Simulation summary

Task: estimate the DFT (r2SCAN) result for the (100) face of PdNiGeSi [Pmn21] (10.3-Å-thick slab).
Answer: specific surface energy 1.47 J m⁻²

Q: What does SevenNet-l3i5 (machine-learned potential) give for the (111) face of cubic disilver oxide [Pn-3m] (8.3-Å-thick slab)?
A: The specific surface energy is 0.44 J m⁻².

Task: estimate the revPBE result for the (10-10) surface of MgCdZnTe3 [P63mc] (11.6 Å film) (remark: doubtful: it includes the strain energy of another functional's geometry).
Answer: specific surface energy 0.19 J m⁻²

In the lab, Co (Fm-3m) shows a mean surface energy of 1.95 J/m² (solid-vapour, near melting point).
Task: estimate the CHGNet 0.3.0 (machine-learned potential) result for the (110) face of fcc cobalt metal (15.0-Å-thick slab).
Answer: specific surface energy 1.70 J m⁻²

Q: What does DFT-PBE give for the (110) face of galena (lead monosulfide) (12.5-Å-thick slab) (remark: doubtful: it includes the strain energy of another functional's geometry)?
A: The specific surface energy is 0.38 J m⁻².

Task: estimate the DFT-PBEsol result for the (110) face of L10 PtFe (5.7-Å-thick slab).
Answer: specific surface energy 2.53 J m⁻²

Q: What does PET-OMat-S (machine-learned potential) give for the (100) face of hafnium germanide (Hf3Ge2) [P4/mbm] (7.1-Å-thick slab)?
A: The specific surface energy is 2.07 J m⁻².

Q: What does DFT-PBEsol give for the (001) face of scheelite-type zirconium orthogermanate (10.5-Å-thick slab)?
A: The specific surface energy is 1.09 J m⁻².

Q: What does PET-OMat-S (machine-learned potential) give for the (001) surface of TaW2Si6 [Fmmm] (13.8 Å film)?
A: The specific surface energy is 2.01 J m⁻².

Q: What does rSCAN give for the (100) face of SrAgSF [P4/nmm] (8.1-Å-thick slab) (remark: doubtful: it includes the strain energy of another functional's geometry)?
A: The specific surface energy is 0.81 J m⁻².

Task: estimate the DFT-PBE result for the (10-10) face of Sn3SeTe2 [P-3m1] (15.1-Å-thick slab) (remark: doubtful: it includes the strain energy of another functional's geometry).
Answer: specific surface energy 0.25 J m⁻²

Experiment gives SiO2 (phase not stated) a mean surface energy of 0.3 J/m².
Task: estimate the Vashishta (force field) result for the (001) face of alpha-cristobalite silicon(IV) oxide [P43212] (8.8-Å-thick slab).
Answer: specific surface energy 0.32 J m⁻²

Q: What does LDA (VWN) give for the (111) face of fluorite-type cobalt disilicide [Fm-3m] (12.4-Å-thick slab) (remark: doubtful: it includes the strain energy of another functional's geometry)?
A: The specific surface energy is 1.75 J m⁻².

Q: What does SevenNet-0 (machine-learned potential) give for the (100) surface of WMo [Cmmm] (9.5 Å film)?
A: The specific surface energy is 4.26 J m⁻².

Task: estimate the MACE-MPA-0+D3(BJ) (machine-learned potential) result for the (100) face of cristobalite-type germanium(IV) oxide [P41212] (7.4-Å-thick slab).
Answer: specific surface energy 0.64 J m⁻²

Q: What does PBEsol+D3(BJ) give for the (100) surface of orthorhombic MgGeN2 [Pna21] (13.7 Å film) (remark: doubtful: it includes the strain energy of another functional's geometry)?
A: The specific surface energy is 2.16 J m⁻².